DFT results

S vacancy with added Cl near the interface of amorphous Al2O3 on monolayer MoS2, d = 1.5 Å from interface 1 into ML MoS2; HSE06+D3(BJ) (remark: one site in one model; this method missed its lab check); A_iso(95Mo) of the atom with the highest spin population, q = 0 74.8 MHz